With r2SCAN meta-GGA, we obtain for F in fcc Al at the Σ = 11 symmetric tilt boundary, GB plane (113), rotation axis [1-10] (solute on the Al site 0.2 Å away from the interface plane, boundary area of 0.93 nm² per solute atom) (remark: this method missed its lab check; the solute relaxes over 1 Å off that site) a segregation energy from its most stable form, off the lattice sites beside an empty Al site, in bulk Al (negative if bound) of -0.54 eV.